## Ni<sub>2</sub>GaOF<sub>5</sub> (space group Pca2<sub>1</sub>)
HSE06 results
remark: from a coarse k-mesh
HSE06-calculated average altermagnetic (AM) splitting of opposite-spin bands: 0.002 eV

## Li<sub>2</sub>Mg(CO<sub>3</sub>)<sub>2</sub> (space group C2/m)
r2SCAN results
magnetic moment per atom: 0.00 Bohr magnetons per atom

## InAl<sub>3</sub>As<sub>4</sub> (indium aluminum arsenide) (space group Pmn2<sub>1</sub>)
r2SCAN results
V/N: 24.1 Å^3/atom

## layered lithium iron(III) oxide
r2SCAN results
ρ: 4.35 g/cm^3
decomposition energy (negative if stable): 54 meV/atom
cohesive energy E<sub>c</sub>: 4.85 eV/atom
measured: LiFeO2 (cubic, Fm-3m): density 4.368 g/cm³ (single crystal)

## RbInH<sub>2</sub> (rubidium indium hydride) (space group Pnma)
r2SCAN results
V/N: 22.4 Å^3/atom

## Li<sub>2</sub>Cr<sub>3</sub>SnO<sub>8</sub> (lithium chromium tin oxide) (space group R-3m)
r2SCAN results
calculated band gap: 0.00 eV

## intermetallic Y<sub>2</sub>FeGa<sub>6</sub> (space group Fm-3m)
PBE results
magnetic moment per atom: 0.18 Bohr magnetons per atom

## Cs<sub>2</sub>MgCrCl<sub>6</sub> (cesium magnesium chromium chloride) (space group C2/m)
r²SCAN+rVV10 results
ρ: 3.36 g/cm^3
decomposition energy (negative if stable): 8 meV/atom
cohesive energy E<sub>c</sub>: 3.61 eV/atom

## TmCoAl (space group Cmcm)
r2SCAN results
remark: 4f moments left out
magnetic moment per atom: 0.00 Bohr magnetons per atom

## U2IrC2 (space group I4/mmm)
r2SCAN results
shear modulus μ: 60 GPa
Young's modulus: 163 GPa

## intermetallic LuPaPt<sub>2</sub> (space group Pmmn)
r2SCAN results
V/N: 21.7 Å^3/atom

## CsMo<sub>3</sub>S<sub>3</sub> (cesium molybdenum sulfide) (space group P6<sub>3</sub>/m)
r²SCAN+rVV10 results
magnetic moment per atom: 0.00 Bohr magnetons per atom

## SrCd<sub>2</sub>Si<sub>2</sub> (strontium cadmium silicide) (space group I4/mmm)
PBEsol, at 300 K with vibrations results
PBEsol volume at 300 K including vibrational effects: 22.20 Å^3/atom

## Cs<sub>2</sub>Zn<sub>2</sub>BeSe<sub>4</sub> (cesium zinc beryllium selenide) (space group Ibam)
r²SCAN+rVV10 results
ρ: 5.00 g/cm^3
cohesive energy E<sub>c</sub>: 3.29 eV/atom

## PbAu<sub>2</sub>O<sub>2</sub> (lead gold oxide) (space group C2/c)
r²SCAN+rVV10 results
enthalpy of formation: -0.55 eV/atom

## Zr2GeTe2 (space group R-3m)
PBE results
enthalpy of formation: -0.85 eV/atom